Task: estimate the HSE06 hybrid DFT result for the complex formed by a silicon atom occupying a zirconium lattice site and a nitrogen atom occupying an oxygen lattice site in monoclinic ZrO2 (space group P21/c) (charge +2, spin 1/2, on the O site with 3 Zr at a mean 2.09 Å, about C1 symmetry, nucleus: O with 1 Si at 1.71 Å and 2 Zr at 2.16 to 2.21 Å, 2.38 Å from the atom with the most spin).
Answer: principal ¹⁷O hyperfine value (smallest in size) -16.4 MHz, principal ¹⁷O hyperfine value (middle in size) -16.9 MHz, principal ¹⁷O hyperfine value (largest in size) -36.9 MHz and core-polarization part of the isotropic ¹⁷O hyperfine coupling 5.02 MHz

Q: What does HSE06 hybrid DFT give for iridium at an interstitial site in alpha-Al2O3 (charge +2, spin 1/2, about Ci symmetry, nucleus: O with 4 Al at 1.90 to 2.15 Å and 1 Ir at 2.03 Å, 2.03 Å from the atom with the most spin, mean of 4 alike)?
A: The principal ¹⁷O hyperfine value (smallest in size) is -2.03 MHz, the principal ¹⁷O hyperfine value (middle in size) is -2.36 MHz, the principal ¹⁷O hyperfine value (largest in size) is -6.99 MHz and the core-polarization part of the isotropic ¹⁷O hyperfine coupling is 0.25 MHz.

Q: What does HSE06 hybrid DFT give for the complex formed by a lutetium atom occupying a hafnium lattice site and a carbon atom occupying an oxygen lattice site in baddeleyite-type HfO2 (charge +2, spin 1/2, on the O site with 3 Hf at a mean 2.08 Å, about C1 symmetry, nucleus: O with 4 Hf at 2.12 to 2.28 Å, 2.56 Å from the atom with the most spin)?
A: The principal ¹⁷O hyperfine value (smallest in size) is -6.57 MHz, the principal ¹⁷O hyperfine value (middle in size) is -6.74 MHz, the principal ¹⁷O hyperfine value (largest in size) is -14.8 MHz and the core-polarization part of the isotropic ¹⁷O hyperfine coupling is 1.68 MHz.

Q: What does HSE06 hybrid DFT give for the complex formed by a hafnium monovacancy and a tungsten atom occupying a hafnium lattice site in ordered Hf0.5Zr0.5O2 (space group Pc) (polar orthorhombic phase, Hf and Zr in alternate (001) planes, charge -3, spin 1/2, about C1 symmetry, nucleus: O with 1 W at 2.07 Å, 2 Zr at 2.16 to 2.35 Å and 1 Hf at 2.29 Å, 2.07 Å from the atom with the most spin)?
A: The principal ¹⁷O hyperfine value (smallest in size) is 5.15 MHz, the principal ¹⁷O hyperfine value (middle in size) is 6.73 MHz, the principal ¹⁷O hyperfine value (largest in size) is -8.66 MHz and the core-polarization part of the isotropic ¹⁷O hyperfine coupling is 2.11 MHz.